We ran r²SCAN on trigonal Mg₅ZnSTe₅ (space group P3m1) and found that its crystal density is 3.836 g cm⁻³, its average distance from each atom to its closest neighbor is 2.669 Å, its a-axis length is 4.434 Å, its c-axis length is 21.79 Å and its avg. NN distance at the Mg site (4 neighbors) is 2.729 Å.

When triclinic Mo₂O₂ICl₇ (space group P1) (at a pressure of 1 GPa) is calculated with GLLB-SC (remark: doubtful), the harmonic mean of the directional hole effective masses is 2.781 m_0.

When Ga4NP2As (space group P3m1) (P3m1 order with 40% unlike pairs) is calculated with HSE (remark: doubtful: it includes the strain energy of another functional's geometry), the energy measured from that of the P3m1 ordering with an unlike-pair fraction of 20% is -1.685 meV/atom.

We ran r2SCAN+rVV10 on tetragonal V₂FePt₉ (space group P4/mmm) and found that its DOS within ~0.4 eV of EF is 0.867 states/eV per atom, its degree of spin polarisation around EF is 27.02 % and its largest local spin magnetic moment μ_spin is 3.628 μB.

When tetragonal GeS₂ (space group I-42d) is calculated with r²SCAN, the bulk modulus B0 is 24 GPa. Measurements on GeS2 (amorphous) find a bulk modulus of 13.5 GPa.

We ran GGA-PBEsol on rhombohedral ZnGeN₂ (space group R3m) and found that its GH is 79.30 GPa, its isotropic Young's modulus in the Voigt–Reuss–Hill (VRH) scheme is 205.3 GPa, its elastic modulus C11 is 294.7 GPa, its elastic modulus C12 is 120.9 GPa, its elastic modulus C13 is 87.01 GPa and its elastic modulus C33 is 318.0 GPa.

We ran GGA-PBEsol on trigonal Al₄P₂AsSb (space group P3m1) and found that its transverse sound velocity vt of the polycrystalline aggregate is 3.346 km/s and its θD from the mean sound velocity is 389.8 K.

When tetragonal MgMnSe₂ (space group P-4m2) ((001) in-plane biaxial strain of +1%) is calculated with PET-OMat-S (machine-learned potential), the strain energy per atom is 0.562 meV/atom and the average in-plane stress (tensile positive) is 0.334 GPa.

We ran r²SCAN on tetragonal Cs₂InCl₅ (space group P4/mmm) (-1% [100] uniaxial strain) and found that its strain energy per atom is 0.230 meV/atom and its uniaxial normal stress (compression negative) is -0.207 GPa.

We ran TASK on cubic NaPbCoH₆ (space group F-43m) and found that its conduction-band effective mass is 0.68 m_0.

We ran GGA-PBEsol on orthorhombic Ru₂PtAl₃ (space group Cmmm) and found that its calculated bandgap energy is 0.0 eV.

We ran r²SCAN on tetragonal Li₂SrGeSe₄ (space group I-42m) (at a pressure of 1.5 GPa) and found that its harmonic mean of the directional hole effective masses is 0.627 m_0 and its median photon energy of the optical transitions is 5.969 eV.